Computed values

crystal, space group, method, remark, magnetic moment per atom [μB per atom]
U₂Tl₂O₇, C2/m, r2SCAN, -, 0.0
Cs₃NbO₆, P-42m, r2SCAN, -, 0.0
LiI, Im-3, HSE06, -, 0.0
Sn₂Pd, Pa-3, r2SCAN, -, 0.0
WCaBa₂O₆, C2/m, r2SCANh, -, 0.0
C5H3NCl4, P1, r2SCAN+D4, -, 0.0
Nb₂Hf₂C₂Te₃, P-6m2, PBE, -, 0.0
Fe3O2(PO4)(OH), P1, r2SCAN+U+rVV10, -, 0.0
In₂NiTe₄, I4/m, r2SCAN, -, 0.0
Re₃BC, P6₃mc, r2SCAN, -, 0.0
La₂PCl₃, Pn-3m, r2SCAN+rVV10, -, 0.0
ThBaSe₃, Pnma, r2SCAN, -, 0.0
Th₂N₂Te, I4/mmm, PBE, -, 0.0
HfSc₂O₄S, P6₃/mmc, PBE, -, 0.0
EuNi4B4, P42/n, PBE, -, 0.0
Re₃CdMgN₆, R3, r2SCAN, -, 0.0
FeBaO₂F, P4/mmm, r2SCAN, -, 0.0
SnInTlS₄, P2/m, r2SCAN+rVV10, -, 0.0
WAg₃O₃F₃, R3, r2SCAN, -, 0.0
Ce2ZrO6, P21/m, r2SCAN, -, 0.0
VW3S6Cl2, P3m1, r2SCAN+rVV10, -, 0.0
Co₂PoI₅, P1, r2SCAN+rVV10, -, 0.0
AgLiO₂, C2/m, PBEsol, -, 0.0
ReCs₂I₆, Fm-3m, r2SCAN+rVV10, -, 0.0
NaSnTeI, P4/mmm, r2SCAN+rVV10, -, 0.0
AlFeF₅, Immm, PBE, -, 0.0
Sr2CoO2Br2, I4/mmm, r2SCAN, -, 0.0
Mo₂VTi, F-43m, PBE, -, 0.0
CuScSi, Pnma, r2SCAN, -, 0.0
rock salt YSb, -, PBE, -, 0.0
MnLaOTe, P2₁/m, r2SCAN+rVV10, the magnetic order is undecided, 0.0
VBrCl, P3m1, r2SCAN+rVV10, -, 0.0